Calculated properties

Calculations on interstitial Hf in alpha-Al2O3 (R-3c) (in the lowest form on its migration path) with DFT (r2SCAN) (remark: not checked against measurements) yield a relaxation volume (charge +2, Fermi level at the valence band top) of 28.5 Å³ and a relaxation volume (charge +2, Fermi level at the conduction band bottom) of 44.4 Å³. With hybrid DFT (HSE06), we obtain for the N_O–Ge_Si pair in low quartz (silicon dioxide) (in its lowest form at each charge) (remark: not checked against measurements) a relaxation volume (charge +1, Fermi level at the valence band top) of 4.0 Å³ and a relaxation volume (charge +1, Fermi level at the conduction band bottom) of 20.9 Å³. Calculations on F on C's site next to Si on C's site in 4H-SiC (P63mc) (in its lowest form at each charge) with hybrid DFT (HSE06) (remark: not checked against measurements) yield a relaxation volume (charge +1, Fermi level at the valence band top) of 18.3 Å³, a relaxation volume (charge +1, Fermi level at the conduction band bottom) of 18.6 Å³, a slope of the formation energy with tensile biaxial strain in the (001) plane (charge +1, Fermi level at the valence band top) of -442 meV/%, a slope of the formation energy with tensile strain under uniaxial stress along [100] (charge +1, Fermi level at the valence band top, minimum over orientations) of -277 meV/% and a slope of the formation energy with tensile strain under uniaxial stress along [100] (charge +1, Fermi level at the valence band top, maximum over orientations) of -3 meV/%. With DD-r2SCAN, we obtain for the Sr_Zr–Nb_Zr pair in baddeleyite (zirconium oxide) (in its lowest form at each charge) (remark: the pair may not be bound; not checked against measurements) a relaxation volume (charge -3, Fermi level at the valence band top) of 17.8 Å³ and a relaxation volume (charge -3, Fermi level at the conduction band bottom) of 16.9 Å³.